First-principles data

| Formula | Symmetry | Theory | Remark | Highest zone-center phonon frequency [cm-1] |
|---|---|---|---|---|
| ZrVSi2 | Pmn21 | LDA | doubtful: differences from other cells or methods may come from unequal k-meshes, smearings or other settings; without LO-TO splitting | 454 |